Calculated properties

| Formula | Case | Method | Remark | IR band intensity per simulation cell (electric field along the surface normal) [km/mol] |
|---|---|---|---|---|
| clean (111) surface of rhodium | band of the antisymmetric Rh-N stretch of N bonded to two C and two Rh (mixed with the skeletal bend at N bonded to two C and two Rh; one mode per cell) at the reacting site before the step NMe2* + H* → HNMe2 (earlier: HNMe2 dissociates at a bond to H), 1.0 nm² cell | r²SCAN+rVV10 | not checked against measurements | 0.0 |